According to r2SCAN+rVV10, SiH3(NMe2) adsorbed on bare amorphous HfO2 (adsorbed as the whole molecule, 0.84 per square nanometre) (remark: one small patch, and a learned potential made the glass) has a surface distortion energy of 1.52 eV, an adsorbate preparation energy of 3.46 eV, an interaction energy (E<sub>int</sub>) of the distorted fragments, adsorbate and surface of -7.13 eV and an E<sub>ads</sub>,nl (nonlocal dispersion part of the adsorption energy) of -0.46 eV. According to r2SCAN+rVV10, SiH<sub>2</sub>Cl<sub>2</sub> adsorbed on a β-Si<sub>3</sub>N<sub>4</sub>(10-10) surface terminated with 4.5 NH<sub>2</sub> nm⁻² and 4.5 NH nm⁻² (adsorbed as the whole molecule, 0.76 per square nanometre) has a surface distortion energy of 1.11 eV, an adsorbate preparation energy of 2.39 eV, an interaction energy (E<sub>int</sub>) of the distorted fragments, adsorbate and surface of -4.41 eV, an E<sub>ads</sub>,nl (nonlocal dispersion part of the adsorption energy) of -0.37 eV, a zero-point vibrational energy difference upon adsorption of 0.08 eV and a highest harmonic wavenumber of the adsorbate of 2383 1/cm. At the r2SCAN+rVV10 level, O<sub>3</sub> on the monoclinic ZrO<sub>2</sub>(-111) facet, hydroxylated with 2.3 terminal and 2.3 bridging OH per nm² and carrying 2.3 H<sub>2</sub>O per nm² (adsorbed as the whole molecule, 0.75 per square nanometre) shows a surface distortion energy of 0.14 eV, an adsorbate preparation energy of 0.05 eV, an interaction energy (E<sub>int</sub>) of the distorted fragments, adsorbate and surface of -1.05 eV, an E<sub>ads</sub>,nl (nonlocal dispersion part of the adsorption energy) of -0.25 eV, a zero-point vibrational energy difference upon adsorption of 0.05 eV and a highest harmonic wavenumber of the adsorbate of 1153 1/cm. At the r2SCAN+rVV10 level, SiF4 adsorbed on Ge(100)-(2×1), with one OH and one H on each dimer, and every OH on the same side of the row (coverage 0.78 per nm², intact) shows a surface distortion energy of 0.24 eV, an adsorbate preparation energy of 1.41 eV, an interaction energy (E<sub>int</sub>) of the distorted fragments, adsorbate and surface of -2.34 eV, an E<sub>ads</sub>,nl (nonlocal dispersion part of the adsorption energy) of -0.25 eV, a zero-point vibrational energy difference upon adsorption of 0.02 eV and a highest harmonic wavenumber of the adsorbate of 963 1/cm. According to r2SCAN+rVV10, ZnEt2 adsorbed on TiN(111), with a full layer of F in the places of the next N (adsorbed as the whole molecule, 1.08 per square nanometre) (remark: an idealized termination) has a surface distortion energy of 0.01 eV, an adsorbate preparation energy of 0.01 eV, an interaction energy (E<sub>int</sub>) of the distorted fragments, adsorbate and surface of -0.48 eV and an E<sub>ads</sub>,nl (nonlocal dispersion part of the adsorption energy) of -0.37 eV. At the r2SCAN+rVV10 level, pyridine adsorbed on GaAs(110), with one OH on each top Ga and one H on each top As (adsorbed as the whole molecule, 0.74 per square nanometre) (remark: the surface is metastable, as it has a lower form) shows a surface distortion energy of 0.09 eV, an adsorbate preparation energy of 0.01 eV, an interaction energy (E<sub>int</sub>) of the distorted fragments, adsorbate and surface of -0.84 eV and an E<sub>ads</sub>,nl (nonlocal dispersion part of the adsorption energy) of -0.29 eV.